[SCAN] GeSb2Te4 (space group R-3m), neutral Ge vacancy, 28-atom cell: electronic density of states near the Fermi level (within about 0.4 eV) = 0.425 states/eV per atom
[DFT-PBEsol] rutile TiO₂, F_O, 1 in every 16 substituted: calculated maximum gap around the Fermi energy = 2.051 eV, calculated HOMO-LUMO energy gap ΔEHL = 0.000 eV [expt.: undoped TiO2 (rutile, P42/mnm): band gap = 3.0 eV]